First-principles data

Ba2LuSbO6 (space group Fm-3m), p-type transport / HSE06 + spin-orbit coupling / Seebeck coefficient at 600 K (doping 1e+18 per cm³) 821 μV/K / Seebeck coefficient at 600 K (doping 1e+19 per cm³) 622 μV/K / Seebeck coefficient at 600 K (doping 1e+20 per cm³) 424 μV/K / Seebeck coefficient at 600 K (doping 1e+21 per cm³) 229 μV/K
Mg2Pb (space group Fm-3m), holes / HSE06 + spin-orbit coupling / Seebeck coefficient at 600 K (doping 1e+20 per cm³) -29 μV/K
zinc monosulfide (ZnS) (space group P3m1), p-type transport / HSE06 + spin-orbit coupling / Seebeck coefficient at 600 K (doping 1e+18 per cm³) 661 μV/K / Seebeck coefficient at 600 K (doping 1e+19 per cm³) 463 μV/K / Seebeck coefficient at 600 K (doping 1e+20 per cm³) 273 μV/K / Seebeck coefficient at 600 K (doping 1e+21 per cm³) 111 μV/K
SmIr3B2 (space group P6/mmm), electrons / DFT-HSE06 / Seebeck coefficient at 600 K (doping 1e+18 per cm³) -10 μV/K / Seebeck coefficient at 600 K (doping 1e+19 per cm³) -10 μV/K / Seebeck coefficient at 600 K (doping 1e+20 per cm³) -10 μV/K / Seebeck coefficient at 600 K (doping 1e+21 per cm³) -10 μV/K
rubidium hexafluorotitanate(IV) (Rb2TiF6) (space group P6_3mc), p-type transport / HSE06 + spin-orbit coupling (remark: The holes are so heavy that they may hop rather than move in bands, which the calculation assumes) / Seebeck coefficient at 600 K (doping 1e+18 per cm³) 916 μV/K / Seebeck coefficient at 600 K (doping 1e+19 per cm³) 718 μV/K / Seebeck coefficient at 600 K (doping 1e+20 per cm³) 519 μV/K / Seebeck coefficient at 600 K (doping 1e+21 per cm³) 321 μV/K
BaSr3Si2 (space group Pmc21), holes / HSE06 + spin-orbit coupling / Seebeck coefficient at 600 K (doping 1e+21 per cm³) 87 μV/K
AgHgSbSe2 (space group P2_1/m), p-type transport / HSE06 + spin-orbit coupling / Seebeck coefficient at 600 K (doping 1e+18 per cm³) 30 μV/K
Zr3AlC2 MAX phase, n-type conduction / HSE06 + spin-orbit coupling / Seebeck coefficient at 600 K (doping 1e+18 per cm³) 9 μV/K / Seebeck coefficient at 600 K (doping 1e+19 per cm³) 9 μV/K / Seebeck coefficient at 600 K (doping 1e+20 per cm³) 9 μV/K / Seebeck coefficient at 600 K (doping 1e+21 per cm³) 8 μV/K
dicalcium diborate (Ca2B2O5) (space group P2_12_12_1), n-type conduction / r2SCAN + spin-orbit coupling / Seebeck coefficient at 600 K (doping 1e+18 per cm³) -507 μV/K / Seebeck coefficient at 600 K (doping 1e+19 per cm³) -311 μV/K / Seebeck coefficient at 600 K (doping 1e+20 per cm³) -134 μV/K
Ba2ZnSbP (space group P21/m), holes / HSE06 + spin-orbit coupling / Seebeck coefficient at 600 K (doping 1e+21 per cm³) 4 μV/K
Mg2Ir5SiB2 (space group P4/mbm), electrons / HSE06 + spin-orbit coupling / Seebeck coefficient at 600 K (doping 1e+20 per cm³) 8 μV/K
ordered GeTe0.8Se0.2 (space group I4/mmm), n-type conduction / r2SCAN + spin-orbit coupling (remark: The undoped crystal's own electrons and holes change the coefficient by 10 μV/K or more up to 10¹⁹ per cm³ at 300 K, up to 10²⁰ at 600 K and up to 10²⁰ at 900 K, and the second set's often at heavier doping and lower temperature too. Those values, of which some even have their sign reversed, hang on the gap, and on giving electrons and holes the same relaxation time. r2SCAN usually makes a gap too narrow. HSE06 gives these bands a gap of 0.25 eV) / Seebeck coefficient at 600 K (doping 1e+19 per cm³) 30 μV/K
zinc titanium oxide (Zn2Ti3O8) (space group P4_332), n-type conduction / r2SCAN + spin-orbit coupling / Seebeck coefficient at 600 K (doping 1e+21 per cm³) -61 μV/K
barium palladium sulfide (BaPd2S4) (space group P2_1/m), p-type transport / HSE06 + spin-orbit coupling / Seebeck coefficient at 600 K (doping 1e+18 per cm³) 732 μV/K / Seebeck coefficient at 600 K (doping 1e+19 per cm³) 534 μV/K / Seebeck coefficient at 600 K (doping 1e+20 per cm³) 336 μV/K / Seebeck coefficient at 600 K (doping 1e+21 per cm³) 145 μV/K
hafnium thallium carbide (Hf2TlC) (space group P6_3/mmc), n-type conduction / HSE06 + spin-orbit coupling / Seebeck coefficient at 600 K (doping 1e+18 per cm³) 5 μV/K / Seebeck coefficient at 600 K (doping 1e+19 per cm³) 5 μV/K / Seebeck coefficient at 600 K (doping 1e+20 per cm³) 4 μV/K / Seebeck coefficient at 600 K (doping 1e+21 per cm³) 1 μV/K
zirconium silicon telluride (ZrSiTe) (space group P4/nmm), p-type transport / r2SCAN + spin-orbit coupling (remark: The undoped crystal's own electrons and holes change the coefficient by 10 μV/K or more up to 10²¹ per cm³ at 300 K, up to 10²¹ at 600 K and up to 10²¹ at 900 K, and the second set's often at heavier doping and lower temperature too. Those values, of which some even have their sign reversed, hang on the overlap, and on giving electrons and holes the same relaxation time. r2SCAN can close a real gap. HSE06 gives these bands no gap) / Seebeck coefficient at 600 K (doping 1e+18 per cm³) -8 μV/K / Seebeck coefficient at 600 K (doping 1e+19 per cm³) -8 μV/K / Seebeck coefficient at 600 K (doping 1e+21 per cm³) -8 μV/K
ordered W0.75Mo0.25S2 (space group P-6m2), n-type conduction / r2SCAN + spin-orbit coupling (remark: The undoped crystal's own electrons and holes change the coefficient by 10 μV/K or more up to 10¹⁸ per cm³ at 900 K, and the second set's often at heavier doping and lower temperature too. Those values hang on the gap, and on giving electrons and holes the same relaxation time. r2SCAN usually makes a gap too narrow. HSE06 gives these bands a gap of 1.29 eV) / Seebeck coefficient at 600 K (doping 1e+18 per cm³) -628 μV/K / Seebeck coefficient at 600 K (doping 1e+19 per cm³) -431 μV/K / Seebeck coefficient at 600 K (doping 1e+20 per cm³) -247 μV/K
YNb3S6 (space group P63/mcm), electrons / r2SCAN + spin-orbit coupling (remark: The undoped crystal's own electrons and holes change the coefficient by 10 μV/K or more up to 10¹⁸ per cm³ at 600 K and up to 10¹⁹ at 900 K, and the second set's often at heavier doping and lower temperature too. Those values hang on the gap, and on giving electrons and holes the same relaxation time. r2SCAN usually makes a gap too narrow. HSE06 gives these bands a gap of 0.85 eV) / Seebeck coefficient at 600 K (doping 1e+21 per cm³) -67 μV/K
GeAsSe (space group C2/m), p-type transport / HSE06 + spin-orbit coupling / Seebeck coefficient at 600 K (doping 1e+18 per cm³) 600 μV/K / Seebeck coefficient at 600 K (doping 1e+19 per cm³) 403 μV/K / Seebeck coefficient at 600 K (doping 1e+20 per cm³) 214 μV/K / Seebeck coefficient at 600 K (doping 1e+21 per cm³) 71 μV/K
molybdenum chromium silicide (MoCr2Si6) (space group C222), n-type conduction / HSE06 + spin-orbit coupling / Seebeck coefficient at 600 K (doping 1e+18 per cm³) -677 μV/K / Seebeck coefficient at 600 K (doping 1e+19 per cm³) -479 μV/K / Seebeck coefficient at 600 K (doping 1e+20 per cm³) -289 μV/K / Seebeck coefficient at 600 K (doping 1e+21 per cm³) -140 μV/K
ordered Bi2Te2.5S0.5 (space group Cm), n-type conduction / r2SCAN + spin-orbit coupling (remark: The undoped crystal's own electrons and holes change the coefficient by 10 μV/K or more up to 10¹⁹ per cm³ at 300 K, up to 10¹⁹ at 600 K and up to 10²⁰ at 900 K, and the second set's often at heavier doping and lower temperature too. Those values hang on the gap, and on giving electrons and holes the same relaxation time. r2SCAN usually makes a gap too narrow. HSE06 gives these bands a gap of 0.04 eV) / Seebeck coefficient at 600 K (doping 1e+18 per cm³) -7 μV/K
yttrium platinum germanide (YPtGe2) (space group Immm), n-type conduction / HSE06 + spin-orbit coupling / Seebeck coefficient at 600 K (doping 1e+18 per cm³) 7 μV/K / Seebeck coefficient at 600 K (doping 1e+19 per cm³) 7 μV/K / Seebeck coefficient at 600 K (doping 1e+20 per cm³) 7 μV/K
Ta2NiSe7 (space group C2/m), holes / r2SCAN + spin-orbit coupling (remark: The undoped crystal's own electrons and holes change the coefficient by 10 μV/K or more up to 10²⁰ per cm³ at 300 K, up to 10²¹ at 600 K and up to 10²¹ at 900 K, and the second set's often at heavier doping and lower temperature too. Those values, of which some even have their sign reversed, hang on the overlap, and on giving electrons and holes the same relaxation time. r2SCAN can close a real gap. HSE06 gives these bands no gap) / Seebeck coefficient at 600 K (doping 1e+18 per cm³) 2 μV/K / Seebeck coefficient at 600 K (doping 1e+19 per cm³) 3 μV/K / Seebeck coefficient at 600 K (doping 1e+20 per cm³) 7 μV/K
dipotassium hexafluorotitanate (K2TiF6) (space group P6_3mc), p-type transport / HSE06 + spin-orbit coupling (remark: The holes are so heavy that they may hop rather than move in bands, which the calculation assumes) / Seebeck coefficient at 600 K (doping 1e+18 per cm³) 897 μV/K / Seebeck coefficient at 600 K (doping 1e+19 per cm³) 698 μV/K / Seebeck coefficient at 600 K (doping 1e+20 per cm³) 500 μV/K / Seebeck coefficient at 600 K (doping 1e+21 per cm³) 302 μV/K
CsCl-type caesium bromide, n-type conduction / HSE06 + spin-orbit coupling / Seebeck coefficient at 600 K (doping 1e+18 per cm³) -443 μV/K / Seebeck coefficient at 600 K (doping 1e+19 per cm³) -253 μV/K / Seebeck coefficient at 600 K (doping 1e+20 per cm³) -121 μV/K
Bi2Se2S (space group R-3m), p-type transport / HSE06 + spin-orbit coupling / Seebeck coefficient at 600 K (doping 1e+18 per cm³) 31 μV/K
Ba2AlTe4 (space group P21/m), holes / HSE06 + spin-orbit coupling / Seebeck coefficient at 600 K (doping 1e+18 per cm³) 0 μV/K / Seebeck coefficient at 600 K (doping 1e+19 per cm³) 0 μV/K / Seebeck coefficient at 600 K (doping 1e+21 per cm³) 4 μV/K
zinc aluminum selenide (ZnAl2Se4) (space group Fd-3m), n-type conduction / HSE06 + spin-orbit coupling / Seebeck coefficient at 600 K (doping 1e+18 per cm³) -554 μV/K / Seebeck coefficient at 600 K (doping 1e+19 per cm³) -359 μV/K / Seebeck coefficient at 600 K (doping 1e+20 per cm³) -183 μV/K / Seebeck coefficient at 600 K (doping 1e+21 per cm³) -56 μV/K
strontium titanium trioxide (SrTiO3) (space group P2_1/m), n-type conduction / HSE06 + spin-orbit coupling (remark: The electrons are so heavy that they may hop rather than move in bands, which the calculation assumes) / Seebeck coefficient at 600 K (doping 1e+18 per cm³) -819 μV/K / Seebeck coefficient at 600 K (doping 1e+19 per cm³) -621 μV/K / Seebeck coefficient at 600 K (doping 1e+20 per cm³) -423 μV/K / Seebeck coefficient at 600 K (doping 1e+21 per cm³) -232 μV/K
half-Heusler TiRhBi, n-type conduction / HSE06 + spin-orbit coupling / Seebeck coefficient at 600 K (doping 1e+18 per cm³) -797 μV/K / Seebeck coefficient at 600 K (doping 1e+19 per cm³) -599 μV/K / Seebeck coefficient at 600 K (doping 1e+20 per cm³) -401 μV/K / Seebeck coefficient at 600 K (doping 1e+21 per cm³) -209 μV/K
magnesium ultraphosphate (MgP4O11) (space group P2_1/c), n-type conduction / HSE06 + spin-orbit coupling / Seebeck coefficient at 600 K (doping 1e+18 per cm³) -507 μV/K / Seebeck coefficient at 600 K (doping 1e+19 per cm³) -311 μV/K / Seebeck coefficient at 600 K (doping 1e+20 per cm³) -133 μV/K
CuC2NH2Br (space group P-1), holes / HSE06 + spin-orbit coupling / Seebeck coefficient at 600 K (doping 1e+18 per cm³) 717 μV/K / Seebeck coefficient at 600 K (doping 1e+19 per cm³) 519 μV/K / Seebeck coefficient at 600 K (doping 1e+20 per cm³) 319 μV/K / Seebeck coefficient at 600 K (doping 1e+21 per cm³) 111 μV/K